With rev-vdW-DF2//r²SCAN+rVV10, we obtain for the reaction O-SiH2(NEt2)* + NH3 → O-SiH(NH2)(NEt2)* + H2 (co-reactant's ligand exchange; following O-H* + SiH2(NEt2)2 → O-SiH2(NEt2)* + HNEt2; the grafted Si is bonded to one O of the surface) on α-cristobalite SiO₂(101) surface with 4.9 single silanol groups/nm² (1.63 nm² cell) (remark: r2SCAN+rVV10 missed its lab check on barriers; a higher saddle may lie on the way) an energy barrier relative to the adsorbed reactants of 1.35 eV, a TS energy relative to isolated reactants of 0.69 eV and a reverse activation barrier Ea,r with respect to the adsorbed products of 1.40 eV.

With PBEsol ΔSCF on r²SCAN+rVV10 geometries, we obtain for a Cl atom (bonded to 2 Hf of the surface) of reacted SiCl4 (split into Cl3Si (on Hf and O) and Cl (on Hf)) on clean m-HfO₂(001) (coverage 0.95 per nm²) (remark: its lab check passed, but had no case like this; the surface is metastable, as it has a lower form; includes a rearrangement of the slab; other products may be lower) a Cl 2p3/2 core ionization energy (relative to the vacuum level of the surface with no adsorbate, calibrated using one experimental peak) of 204.72 eV.

Calculations on the reaction MoO2(acac)2* → MoO2(acac)* + acac* on Mo(111) (acac: acetylacetonate) with r²SCAN+rVV10//rev-vdW-DF2 (remark: the same calculation in rev-vdW-DF2 missed its lab check; no saddle, as the path falls straight to the products) yield an E_max(proposed path) − E(adsorbed reactant) of 0.17 eV.

With r²SCAN+rVV10, we obtain for NH2 adsorbed on chlorinated α-Al2O3(0001), with 5.1 terminal Cl and 5.1 bridging OH per nm² (coverage 0.73 per nm², reacted: NH3 (with H from the surface, unbound)) (remark: not checked against measurements; other products may be lower) a reactive adsorption energy relative to the gas-phase molecule (negative = exothermic) of -1.59 eV.